Calculated properties

hexagonal K3Li2Ba3Al4O2(BO3)6F (#190); r²SCAN; average Bader charge of K: 0.88 e; average Bader charge of Li: 0.90 e; average Bader charge of Ba: 1.66 e; average Bader charge of Al: 2.58 e; average Bader charge of B: 2.41 e; average Bader charge of O: -1.66 e
orthorhombic TiNi2Ga2 (#59); r²SCAN; average Bader charge of Ti: 1.41 e; average Bader charge of Ni: -0.79 e; average Bader charge of Ga: 0.09 e
Sr2InBi4 (P-4m2); r²SCAN+rVV10; average Bader charge of Sr: 1.38 e; average Bader charge of In: 0.23 e; average Bader charge of Bi: -0.75 e
cubic HfNiCu4 (#216); r²SCAN; average Bader charge of Hf: 1.67 e; average Bader charge of Ni: -0.34 e; average Bader charge of Cu: -0.33 e
monoclinic InRh3Te5 (#10); r²SCAN; average Bader charge of In: 0.62 e; average Bader charge of Rh: -0.33 e; average Bader charge of Te: 0.07 e
rhombohedral Bi8Te3 (#166); r²SCAN+rVV10; average Bader charge of Bi: 0.20 e; average Bader charge of Te: -0.54 e
monoclinic C6H5N5 (#9); r²SCAN+rVV10; average Bader charge of C: 0.34 e; average Bader charge of H: 0.22 e; average Bader charge of N: -0.63 e
trigonal MgZrPd2Al2 (#164); r²SCAN; average Bader charge of Mg: 1.59 e; average Bader charge of Zr: 1.45 e; average Bader charge of Pd: -2.59 e; average Bader charge of Al: 1.07 e
trigonal Li14Cd2O9 (#147); r²SCAN; average Bader charge of Li: 0.88 e; average Bader charge of Cd: 1.01 e; average Bader charge of O: -1.59 e
Pu2Ru2CP2 (C2/m); r²SCAN; average Bader charge of Pu: 1.44 e; average Bader charge of Ru: -0.05 e; average Bader charge of C: -1.13 e; average Bader charge of P: -0.82 e
Ir2Pt (P-3m1); r²SCAN; average Bader charge of Ir: 0.05 e; average Bader charge of Pt: -0.10 e
tetragonal Pd7Al2Sn (#139); r²SCAN; average Bader charge of Pd: -0.69 e; average Bader charge of Al: 1.98 e; average Bader charge of Sn: 0.85 e